Calculated properties

With DFT-PBEsol, we obtain for BaEu₄Cd [#123] an elastic constant C13 of 14.14 GPa, an elastic constant C33 of 22.56 GPa, an elastic constant C44 of 16.91 GPa, a largest atomic spin magnetic moment of 7.329 μ_B, a Poisson's ratio (Voigt–Reuss–Hill average) of 0.230 and a polycrystalline longitudinal elastic wave velocity v_l of 2.283 km s⁻¹. Calculations on ScSi₂TaO₈ [#119] with DFT-PBEsol yield an elastic constant C13 of 152.4 GPa, an elastic constant C33 of 491.7 GPa, an elastic constant C44 of 109.4 GPa, a Poisson's ratio (Voigt–Reuss–Hill average) of 0.294, a polycrystalline longitudinal elastic wave velocity v_l of 8.293 km s⁻¹ and a transverse sound velocity v_t of the polycrystalline aggregate of 4.477 km s⁻¹. With DFT-PBEsol, we obtain for GaAl₂BN₄ [#121] an elastic constant C13 of 171.3 GPa, an elastic constant C33 of 347.1 GPa, an elastic constant C44 of 202.8 GPa, a Poisson's ratio (Voigt–Reuss–Hill average) of 0.237, an empirical-model Hv of 22.23 GPa and a polycrystalline longitudinal elastic wave velocity v_l of 10.05 km s⁻¹. Calculations on LiYTe2 [P4/mmm] with DFT-PBEsol yield an elastic constant C13 of 20.27 GPa, an elastic constant C33 of 136.7 GPa, an elastic constant C44 of 16.19 GPa, a Poisson's ratio (Voigt–Reuss–Hill average) of 0.279, a polycrystalline longitudinal elastic wave velocity v_l of 3.951 km s⁻¹ and a transverse sound velocity v_t of the polycrystalline aggregate of 2.189 km s⁻¹.